Computed values

tetragonal DyAu2Al2 (P4/nmm)
functional: PET-OMat-S (machine-learned potential)
remark: without LO-TO splitting
highest zone-center phonon frequency: 342 cm⁻¹

monoclinic Ba2YS3 (C2/m)
functional: DFT-PBEsol
remark: without LO-TO splitting
highest zone-center phonon frequency: 260 cm⁻¹

monoclinic ScZr5N6 (C2/m)
functional: DFT-PBEsol
remark: without LO-TO splitting
highest zone-center phonon frequency: 525 cm⁻¹

RuCo3Cu (R3m)
functional: DFT-PBEsol
remark: without LO-TO splitting
highest zone-center phonon frequency: 290 cm⁻¹

rhombohedral Co3Pd2Ni3 (R3m)
functional: EAM (force field)
remark: without LO-TO splitting
highest zone-center phonon frequency: 304 cm⁻¹

monoclinic Pd2NiF8 (C2/m)
functional: DFT-PBEsol
remark: not the ground state; without LO-TO splitting
highest zone-center phonon frequency: 543 cm⁻¹

tetragonal TaCuZn2 (P4mm)
functional: DFT-PBEsol
remark: without LO-TO splitting
highest zone-center phonon frequency: 218 cm⁻¹

monoclinic Al2NP (Cm)
functional: MACE-MPA-0+D3(BJ) (machine-learned potential)
remark: without LO-TO splitting
highest zone-center phonon frequency: 609 cm⁻¹